## AgSrI (space group Pnma)
HSE06 results
theoretical least direct gap: 0.69 eV